Simulation summary

formula & space group & system & theory & remark & result \\
\hline
Si(001)–SiO$_{2}$ interface & - & O atom (bonded to 2 Si at 1.60 Å with an angle of 152°; 3.9 Å from the defect's centre; 2.6 Å into the amorphous SiO2 from the interface) at an O vacancy (charge 0; 3.9 Å into the amorphous SiO2 from the interface) in a stack & HSE06 ΔSCF & atoms' shifts narrowly missed their lab check; one small model of the interface & O 1s binding energy shift relative to the average inside the defect-free amorphous SiO$_{2}$ -0.35 eV \\
gaseous TeMe(SMe) & - & name: (methanethiolato)(methyl)tellurium & ωB97M-V//ωB97X-D3(BJ) & - & Te 5p component of the MO emptied upon vertical ionization 91 %; r$_{rms}$ of the orbital vacated on vertical ionisation 1.7 Å \\
C-adsorbed hcp Ru(0001) surface with one C adatom per surface cell & - & slab cell with in-plane area A = 101 Å^2 & r2SCAN & not checked against measurements & k∥-conserving fraction of electron reflection 0.64; share of reflected electrons that change band 0.29 \\
antipolar orthorhombic (Pbca) HfO2 with Al on 6.25% of the cation sites, Ce on 3.12% of the cation sites and compensating vacancies on 1.56% of the O sites & - & stress-free, one quasi-random Hf29Al2CeO63 cell & LDA & not checked against measurements & shortest edge length of the pseudo-cubic unit cell 4.953 Å; b$_{pc}$ (a$_{pc}$ ≤ b$_{pc}$ ≤ c$_{pc}$) 4.988 Å; largest pseudocubic lattice parameter 5.155 Å \\
polar orthorhombic zirconia & - & Na at an interstitial site & r2SCAN & - & Q$_{Bader}$(Na), q = +1 0.81 e \\
wurtzite GaN & P63mc & Li on Ga's site, charge -1, spin 1/2, about C3v symmetry, nucleus: N with 4 Ga at 1.95 to 1.96 Å, 2.98 Å from the atom with the most spin, mean of 3 alike & DD-PBE0 on HSE06 geometries & - & isotropic part of the nitrogen-14 hyperfine tensor 3.67 MHz; b(¹⁴N) in A∥ = a + 2b 2.58 MHz; ¹⁴N nuclear quadrupole coupling constant 0.22 MHz; spin-up minus spin-down electron count in the atom's Voronoi cell 0.045 electrons \\
gas-phase reaction AsH2(SH) → AsH + H2S & - & - & PBE0-D3(BJ) & - & modulus of the imaginary harmonic frequency of the transition structure 583 cm⁻¹; interatomic distance between arsenic and hydrogen in the transition state, for the bond that breaks 2.123 Å; interatomic distance between arsenic and sulfur in the transition state, for the bond that breaks 2.435 Å; transition-state S-H bond length (bond being formed) 1.397 Å \\
interstitial H in amorphous In-Ga-Zn-O with an In:Ga:Zn atomic ratio of 2:1:2 & - & mean across sites & HSE06 (relaxed in HSE06) + transition-state theory with r²SCAN prefactors & a learned potential made the glass; not checked against measurements & base-10 logarithm of the transition-state-theory rate (per second) of the lowest-barrier proton migration step to another O, q = +1, 100 °C 4.1; base-10 logarithm of the transition-state-theory rate (per second) of the lowest-barrier proton migration step to another O, q = +1, 250 °C 6.7; base-10 logarithm of the transition-state-theory rate (per second) of the lowest-barrier proton migration step to another O, q = +1, 400 °C 8.0 \\
amorphous SiBCN containing 8 atomic percent hydrogen (modeled as Si$_{28}$B$_{24}$N$_{54}$C$_{8}$H$_{10}$) & - & reaction Si-N + HF → Si-F + H-N of one molecule with one Si-N bond, for a single 1.86 Å bond selected for its low transition-state energy, attacked Si coordinated by 3 N and 1 C, leaving N by 3 Si at 107° and 119° to that bond & r²SCAN+rVV10 & barely checked against measurements; the glass is a bond-switching model; this glass's gap and easiest reactions may be those of defects; probably about 0.2 eV too low, to judge by coupled cluster on molecules; the attacked bond doesn't fully break & barrier height ΔE‡ relative to the infinitely separated molecule and glass -0.74 eV; activation energy E$_{a}$ from the lowest-energy pre-reaction state at the bond 0.17 eV \\
reaction InOBr⁺(g, rearranged) → InBr⁺(g) + O(g) & - & - & ωB97M-V//ωB97X-D3(BJ) & not checked against measurements & energy change on dissociation at 0 K 2.78 eV \\
the gas-phase dissociative ionization e⁻ + Nb(NtBu)(NEt2)2 → Nb(NEt2)2⁺ (rearranged) + NtBu + 2 e⁻ & - & - & B2GP-PLYP-D3(BJ)//ωB97X-D3(BJ) & not checked against measurements & minimum energy thermochemically required for the reaction at 0 K 11.09 eV \\
monoclinic arsenic triselenide & P2$_{1}$/c & Mo at an interstitial site, dopant-favourable growth limit, μ_Mo − μ_Mo(elemental) = -1.8 eV & r²SCAN+rVV10 with HSE06 band edges & a lower state may be missing; an unsure finite-size correction; not checked against measurements & ΔE$_{f}$(q = +4) with the Fermi energy at the VBM 1.27 eV \\
La2RhSi3 & P6/mmm & r2SCAN structure & PBEsol & - & specific Sharvin conductance, (0001) plane 0.267 ×10¹⁵ S/m²; specific Sharvin conductance, (10$\bar{1}$0) plane 0.227 ×10¹⁵ S/m²; specific Sharvin conductance, (11$\bar{2}$0) plane 0.229 ×10¹⁵ S/m²; specific Sharvin conductance, (10$\bar{1}$1) plane 0.268 ×10¹⁵ S/m² \\
amorphous Ga2O3 & - & O atom (bonded to 3 Ga at 1.87 to 1.96 Å), defect-free, quenched sample 2 & HSE06 on r²SCAN geometries & such values missed their lab check; a learned potential made the glass & electric quadrupole coupling constant C_Q of the O-17 nucleus 5.66 MHz \\
alpha-quartz silica & - & F at an interstitial site, charge 0, C1 symmetry, atom: the defect's F, with 1 Si as neighbours & HSE06 at r²SCAN's lattice & - & Einstein wavenumber ν̃_E in the stiffest direction with the remaining atoms held fixed 695 cm⁻¹ \\
gaseous Hf(NMe2)3(OSiH3) & - & - & PBE0-D3(BJ) & - & Hf-N bond length (central atom to ligand) 2.023 Å; Hf-O bond length (central atom to ligand) 1.967 Å; q$_{IAO}$ of the central Hf 1.43 e; central-atom Hf charge from Bader charge analysis 2.50 e \\
2H-molybdenum diselenide & P6$_{3}$/mmc & B dopant on a Mo site & DD-RSH-CAM & a charge may not be stable; this method missed its lab check & highest stable defect charge state 1 e; minimum stable charge q$_{min}$ -2 e \\
diamond cubic Si & Fd-3m & S on Si's site next to interstitial C, net spin 1 μB at charge +1 and 0 μB at charge 0 & DD-r²SCAN & the same atoms are lower as another defect; such values missed their lab check & Franck–Condon energy E$_{FC}$ in final charge state +1, from the ground-state geometry of initial charge state 0 0.10 eV; S$_{HR}$ in charge state +1, from the geometry of charge state 0 3.3; effective phonon energy at charge +1, +1/0 configuration coordinate 31 meV; Franck–Condon energy E$_{FC}$ in final charge state 0, from the ground-state geometry of initial charge state +1 0.11 eV; S$_{HR}$ in charge state 0, from the geometry of charge state +1 3.4; effective phonon energy at charge 0, +1/0 configuration coordinate 33 meV \\
Ne + Re system (two neutral atoms in free space) & - & lowest electronic state found, relative to the separated-atom limit & scalar-relativistic MP2 & not checked against measurements; lacks spin-orbit coupling, which matters here & two-body interaction energy at 0.9 Å separation 124.2 eV; two-body interaction energy at 1 Å separation 79.99 eV; two-body interaction energy at 1.1 Å separation 51.91 eV; two-body interaction energy at 1.2 Å separation 34.16 eV; two-body interaction energy at 1.3 Å separation 22.32 eV; two-body interaction energy at 1.4 Å separation 14.78 eV \\
oxygen interstitial in melt-quenched amorphous InGaZnO$_{4}$ (3 K/ps) & - & site of a peroxide dumbbell at defect charge 0, one O lying 2.02 Å from Ga and 2.22 Å from In, its partner 2.16 and 2.24 Å from two In atoms & HISS & a learned potential made the glass; not checked against measurements, and a related check on crystals missed; a single hole may be bound too weakly; one site in one model & E$_{CBM}$ - E(0/-) 1.17 eV; E$_{CBM}$ - E(-/2-) 1.58 eV; E(0/-) - E$_{VBM}$ 2.49 eV; E(-/2-) - E$_{VBM}$ 2.08 eV \\
tetragonal (P42/nmc) phase of HfO$_{2}$ doped with La on 12.5% of cation sites, with 3.12% of the O sites vacant for charge compensation & - & Hf$_{28}$La$_{4}$O$_{62}$ SQS supercell, one configuration, matched to the polar phase's (111) plane at 0% biaxial strain, own lowest-energy orientation & LDA & not checked against measurements; the tetragonal cell is distorted, and is tetragonal only on average; nearer to cubic than to tetragonal & ε$_{∞}$ (mean) 5.12 \\
wurtzite ZnO & P63mc & F on O's site next to a vacancy of Zn, in its lowest form at each charge & r2SCAN & not checked against measurements & charge-state -1 relaxation volume, Fermi level pinned to the valence band edge 1.8 Å3; charge-state -1 relaxation volume, Fermi level pinned to the conduction band edge 0.2 Å3; rate of change of the formation energy with equibiaxial tensile strain in (001), charge -1, Fermi level at the top of the valence band -27 meV/%; strain sensitivity of the defect formation energy under [100] uniaxial tensile stress, signed minimum over orientations (q = -1, Fermi level at VBM) -10 meV/%; formation energy change per unit tensile strain under [100] uniaxial stress, highest value over orientations, q = -1, E$_{F}$ at the valence band maximum -1 meV/% \\
dissociative electron capture by gaseous P(SH)$_{3}$ to form the P(SH)$_{2}$⁻ anion and neutral SH & - & - & r²SCAN-D4//ωB97X-D3(BJ) & not checked against measurements & minimum energy thermochemically required for the reaction at 0 K 0.88 eV \\
surface reaction AlH$_{2}$I_ads → AlHI_ads + H_ads on IrAl(110), Al/Ir termination & - & - & RPBE//rev-vdW-DF2 & - & apparent activation barrier, referenced to the gas-phase reactant -3.02 eV \\